{"compound": "monoclinic Mg3In2SnO8", "space_group": "Cm", "method": "B3PW91", "computed max. energy gap near E_F [eV]": 3.305, "computed E_LUMO − E_HOMO [eV]": 3.305}